First-principles data

Rh(CH2CHCH2)(CO)2* → Rh(CH2CHCH)(CO)2* + H* on Rh-precovered Al/Rh-terminated RhAl(110) (15.8 Rh/nm²), simulation cell of 1.01 nm² in the surface plane by harmonic transition-state theory on optB88-vdW//rev-vdW-DF2 (remark: the same calculation in rev-vdW-DF2 missed its lab check on clean surfaces' barriers; it may split as it lands; may be too fast, as any rise to the separated fragments isn't counted) -> log10 of the forward rate constant in s⁻¹ at 200 °C 10.9, log10 of the forward rate constant in s⁻¹ at 300 °C 11.3, log10 of the forward rate constant in s⁻¹ at 400 °C 11.5
bare Cu(111) surface, C atom (bonded to 3 H and C) of intact adsorbed RuCpEt(CO)2, surface coverage 1.14 nm⁻² by r2SCAN ΔSCF on r2SCAN+rVV10 geometries (remark: not checked against measurements) -> core-level C 1s binding-energy shift (relative to C bonded to 3 H and C in gaseous RuCpEt(CO)2, after adding the adsorbate-free surface's work function) -0.93 eV, initial-state part of the C 1s shift (relative to C bonded to 3 H and C in gaseous RuCpEt(CO)2, after adding the adsorbate-free surface's work function) 1.13 eV, final-state (screening) part of the C 1s shift (relative to C bonded to 3 H and C in gaseous RuCpEt(CO)2, after adding the adsorbate-free surface's work function) -2.06 eV